Computed values

HSE06 (relaxed in HSE06) predicts that low-density a-InGaZnO4 containing one V_O, ρ = 5.24 g cm⁻³ (remark: a learned potential made the glass; not checked against measurements; the RPA puts such levels lower in energy) has a standard deviation over samples of the transition level (+2/0, between each charge's most stable site) of 0.16 eV.

HSE06 ΔSCF on r2SCAN+rVV10 geometries gives an F atom (bonded to Ta; F-Ta 1.84 Å) of intact adsorbed TaF5 on hydroxylated α-cristobalite SiO2(101) (single silanols, 4.9 OH/nm²) (coverage 0.61 per nm²) (remark: its lab check passed, but had no case like this) a core-level F 1s binding energy (from the vacuum level of the adsorbate-free surface, calibrated to one measured line) of 692.32 eV.